{"formula": "ordered In0.75Al0.25As", "sg": "P-43m, cubic", "case": "titanium dopant on an aluminum site, ordered alloy", "xc": "DD-RSH-CAM", "remark": "this method missed its lab check on levels", "emission width at 300 K (electron capture at charge +1) [eV]": 0.25}
{"formula": "wurtzite AlN", "sg": "P63mc", "case": "interstitial Fe", "xc": "DD-RSH-CAM", "remark": "a lower state may be missing; this method missed its lab check on levels", "emission width at 300 K (electron capture at charge +2) [eV]": 0.64}
{"formula": "β-Si3N4", "case": "palladium dopant on a silicon site", "xc": "HSE06", "emission width at 300 K (electron capture at charge -1) [eV]": 0.63}
{"formula": "zinc-blende ZnSe", "sg": "F-43m", "case": "Ag on Zn's site", "xc": "HSE06", "emission width at 300 K (electron capture at charge 0) [eV]": 0.23}
{"formula": "monoclinic ZrO2", "case": "vanadium dopant on a zirconium site", "xc": "HSE06", "remark": "this method missed its lab check on levels", "emission width at 300 K (electron capture at charge 0) [eV]": 0.78}
{"formula": "YAl3N4", "sg": "Cm, monoclinic", "case": "titanium dopant on an yttrium site, ordered alloy", "xc": "HSE06", "remark": "this method missed its lab check on levels", "emission width at 300 K (hole capture at charge 0) [eV]": 0.65}
{"formula": "C", "sg": "Fd-3m, cubic", "case": "silver substitutional", "xc": "HSE06", "emission width at 300 K (hole capture at charge -1) [eV]": 0.29}
{"formula": "ordered Sc0.125Al0.875N", "sg": "Cm, monoclinic", "case": "magnesium dopant on an aluminum site, atomically ordered alloy, substitution at the 2a Wyckoff site, 4 neighbouring N atoms, average site–N distance 1.91 Å", "xc": "DD-RSH-CAM", "remark": "a lower state may be missing; this method missed its lab check on levels", "emission width at 300 K (electron capture at charge 0) [eV]": 0.60}
{"formula": "MgAl2O4 spinel", "sg": "Fd-3m, cubic", "case": "lithium dopant on a magnesium site", "xc": "HSE06", "remark": "a lower state may be missing; not checked against measurements", "emission width at 300 K (electron capture at charge 0) [eV]": 0.85}
{"formula": "wurtzite ZnO", "sg": "P63mc", "case": "Au on Zn's site", "xc": "DD-RSH-CAM", "remark": "this method missed its lab check on levels", "emission width at 300 K (electron capture at charge +1) [eV]": 0.51}
{"formula": "4H-SiC", "sg": "P63mc", "case": "Nb on Si's site, on the 2a site with 4 C neighbours at a mean 1.88 Å", "xc": "DD-RSH-CAM", "emission width at 300 K (hole capture at charge 0) [eV]": 0.43}
{"formula": "zincblende GaAs", "case": "tungsten interstitial", "xc": "HSE06", "remark": "a lower state may be missing; this method missed its lab check on levels", "emission width at 300 K (electron capture at charge +2) [eV]": 0.21}